Calculated properties

Crystal	Symmetry	Case	Functional	Remark	Result
atomic Ta adsorbed on N-terminated ε-TaN(10-11)	-	-	RPBE//rev-vdW-DF2	the same calculation in rev-vdW-DF2 missed its lab check	E_f vs. bulk Ta 1.72 eV
peroxide-type STH defect (q = +2) in a-InGaZnO (In/Ga/Zn = 1/1/4)	-	localized within a few Å of an O site at the valence band maximum, originally coordinated by three Zn at 1.87, 1.94 and 1.96 Å	DD-PBE0	a learned potential made the glass; not checked against measurements, and a related check on crystals missed; one site in one model	trap depth Ec − Et (2+/0) 1.73 eV; trap level Et − Ev (2+/0) 1.57 eV
bare (111) face of platinum	-	HfCl4 adsorbed on a full inhibitor layer of (dimethylamino)trimethylsilane (bound by SiMe3(NMe2) → SiC5H14N* + ½ H2; 1.8 per nm²), in-plane cell area 1.67 nm², pressure of the gas 10 Pa	transition-state theory on r2SCAN+rVV10	not checked against measurements; it binds more strongly between the inhibitors; rates may be too high at low temperature; with estimated vibrations	log₁₀ of the equilibrium fractional surface coverage of the undissociated molecule at 250 °C, reactions excluded -8.5
Heusler Cu2ZrAl	-	-	r2SCAN meta-GGA	not checked against measurements	Cu-p fraction of the projected DOS at the Fermi energy 6 %; Cu d-orbital share of the PDOS at EF 15 %
otherwise H-terminated Si(001)-2×1	-	band of the rock of SiH2 bonded to Cl and Ge (one mode per cell) at the reacting site after the step SiH2Cl2(g) → SiH2Cl* + Cl* (at the two atoms of one dimer (bare Si and bare Ge)), cell covering 2.4 square nanometres	rev-vdW-DF2	the product may have lower forms	vibrational frequency in the harmonic approximation 458 cm-1
TaCl5 on hydroxylated m-HfO2 (-111) with 2.3 on-top OH, 2.3 bridging OH and 2.3 co-adsorbed H2O molecules per nm²	-	not dissociated, surface concentration 0.76E14 cm-2	RPBE-D3//r2SCAN+rVV10	not checked against measurements; a bond of the surface opens	Ead (negative values indicate attraction to the surface) -2.05 eV
gaseous Ru(CO)(N2)	-	name: carbonyl(dinitrogen)ruthenium	CCSD(T)//ωB97X-D3(BJ)	not checked against measurements	vertical ionisation energy (VIE) 7.45 eV; adiabatic ionization potential 7.34 eV; EA_vert 1.37 eV; adiabatic electron affinity EA_ad 1.51 eV; anion vertical electron detachment energy (VEDE) 1.54 eV
one added water molecule (whole or as two hydroxyls) in amorphous In-Ga-Zn oxide (In:Ga:Zn = 5:1:6)	-	mean over sites beside voids	DD-PBE0	a learned potential made the glass; not checked against measurements, and a related check on crystals missed	dissociation energy ΔE_diss (intact molecule → two hydroxyls) -0.52 eV
indium zinc oxide (amorphous, 1 In per 3 Zn)	-	In atom (bonded to 6 O; 2.81 Å from the defect) at interstitial H (charge +1; as a hydroxyl; nearest metals Zn at 2.1 Å, Zn at 2.4 Å, In at 2.6 Å, In at 2.7 Å and Zn at 2.7 Å)	r2SCAN meta-GGA	such values missed their lab check, which had only other elements; a learned potential made the glass; includes a lasting rearrangement of the glass	QCC C_Q for In-115 -207 MHz; asymmetry parameter η of the electric field gradient tensor 0.34
rutile (TiO2)	-	Ga_Ti, charge -1, atom: O with 2 Ti at 1.90 to 1.94 Å and 1 Ga at 1.97 Å, 2.0 Å from the defect	PBEsol ΔSCF on r2SCAN geometries	such values missed their lab check	O 1s core-level shift relative to the perfect crystal -0.02 eV
the reaction Al(CH3)ClF* → Al(CH3)Cl* + F* on Al/Ir-terminated IrAl(110)	-	-	rev-vdW-DF2	-	Al-F separation at the saddle point for the dissociating bond 4.01 Å; absolute value of the transition-state imaginary frequency, frozen slab 20 cm-1; Bader charge on the adsorbate in the transition state (net) -0.22 e; ZPE correction to the forward barrier -0.04 eV
amorphous Ta2O5 with 4.7 OH per nm²	-	reaction O-H* + Hf(MeCp)2Me2 → O-Hf(MeCp)Me2* + MeCpH (Hf(MeCp)2Me2 = dimethylbis(methylcyclopentadienyl)hafnium), 1.27 nm² cell, gas at 10 Pa	transition-state theory on r2SCAN+rVV10	this method missed its lab check on sticking probabilities; one patch of a glass that a learned potential made; the slab has a lower form; with estimated vibrations	log10 of the forward prefactor in s⁻¹ at 250 °C, with the adsorbed state as the initial state 12.1; log10[k(250 °C)/s⁻¹] for the adsorbed precursor state reacting 0.4
fcc Ag(111) with one adsorbed Ag atom per cell	-	slab supercell with a 117 Å² surface area per side	r2SCAN meta-GGA	-	average adsorbate–substrate Ag–Ag bond length 2.72 Å
interstitial O2 molecule in a-InGaZnO of composition In:Ga:Zn = 3:2:1	-	site next to a void, relaxing at q = 0 to triplet O2 with no O–metal bonds	HSE06 (relaxed in HSE06)	a learned potential made the glass; not checked against measurements, and a related check on crystals missed; one site in one model	effective U parameter (correlation energy) 0.62 eV
RhAl	Pm-3m, #221	V_Al–H complex	r2SCAN meta-GGA	not checked against measurements	log₁₀ cv for 50% H trapping at 100 °C (cv in vacancies per host atom) -14.3; log₁₀ cv for 50% H trapping at 400 °C (cv in vacancies per host atom) -8.3; log₁₀ cv for 50% H trapping at 800 °C (cv in vacancies per host atom) -5.5
gas-phase dissociation GaMe3(CO)⁻ → GaMe3⁻ + CO	-	-	ωB97M-V//ωB97X-D3(BJ)	not checked against measurements	ΔE_diss(0 K) 0.69 eV
Si4O5N2 glass	-	one Kr atom, at the saddle point of the bottleneck found in one amorphous cell, encircled by 8 Si, 3 N and 5 O atoms, centered 1.86 Å from the closest unperturbed network atom, Kr and O making the closest contact at 2.57 Å	r2SCAN+rVV10	a learned potential made the glass	Kr Bader charge 0.01 e; maximum displacement d_max of any glass atom 0.90 Å; strain energy E_strain of the host glass 0.99 eV
an isolated pair of neutral Sr and Hf atoms	-	lowest electronic state found, relative to the separate atoms	scalar-relativistic LDA	not checked against measurements	interatomic potential energy U(r) at r = 0.8 Å 561.3 eV; interatomic potential energy U(r) at r = 0.9 Å 347.3 eV; interatomic potential energy U(r) at r = 1 Å 219.3 eV
Al substituting for Ti at the (113) twin boundary in C54 TiSi2	-	2.79 solute atoms per nm², with a the shortest axis and c the longest	LAK + Landauer transport	the same calculation in r2SCAN missed its lab check on pure metals' clean boundaries; may not be converged	added area-specific resistance vs. the undoped boundary 0.38 fΩ m²; area-specific resistance 2.04 fΩ m²; ⟨R⟩, average electron reflection probability 55.2 %; area-normalized Landauer conductance 0.2708 ×10¹⁵ S/m²
amorphous In-Ga oxide (In:Ga = 3:1)	-	In atom (bonded to 5 O; 3.28 Å from the defect) at an O vacancy (charge 0; the missing O was bonded to 3 In and 1 Ga; nearest metals Ga at 1.5 Å, In at 1.8 Å, In at 2.4 Å, In at 3.3 Å and Ga at 3.3 Å)	LAK on r2SCAN geometries	such values missed their lab check, which had only other elements; a learned potential made the glass	QCC C_Q for In-115 -256 MHz
W2C	P-31m, #162	Si diffusing by the vacancy mechanism, substituting for W, as a complex with a vacant W site	PBEsol on r2SCAN geometries	the same calculation in r2SCAN missed its lab check	activation energy for diffusion with a frozen-in vacancy concentration 1.98 eV
TiAl3	I4/mmm	Ga on Al's site, the lowest of the inequivalent sites, rich limits set by the pure elements or spontaneous vacancies, ignoring other compounds	RPBE on r2SCAN geometries	not checked against measurements	defect formation energy of dissolved Ga, Ti-rich chemical potentials, bulk Ga reference -0.52 eV; defect formation energy of dissolved Ga, Al-rich chemical potentials, bulk Ga reference -0.01 eV
(110) surface of molybdenum with a 2×1 superstructure of oxygen in threefold hollows at half-monolayer coverage	-	C atom (in C5H7O2; bonded to O and 2 C; one of 2 alike) of reacted acetylacetone (enol) (split into C5H7O2 (on Mo) and H (on Mo)), coverage = 0.89/nm2	RPBE ΔSCF on r2SCAN+rVV10 geometries	its lab check passed, but had no case like this; other products may be lower	C 1s core-electron binding energy (CEBE) from EF on a scale anchored to one measured line 285.27 eV
h-BN	P63/mmc	C on B's site, at the measured lattice, charge 0, spin 1/2, about C3v symmetry, nucleus: B with 3 N at 1.44 to 1.45 Å, 4.33 Å from the atom with the most spin, mean of 3 alike	r2SCAN on HSE06 geometries	-	boron-11 quadrupole coupling constant (QCC) 3.71 MHz; Voronoi spin population of the atom 0.007 electrons